DFT results

Ni5Ir3 (P4/mmm) was studied in r²SCAN + spin-orbit coupling, where its magnetic anisotropy constant equals -0.16 MJ/m³ and its magnetic anisotropy energy equals -0.020 meV per magnetic atom.

Within r²SCAN with HSE06 band edges, Al on Ti's site in BaTi5O11 (P21/c) (site 4e at 0.49 0.17 0.07, in the growth that favours it most) (remark: further charges may be stable) is found to have a formation energy with Fermi level in mid gap of 0.55 eV.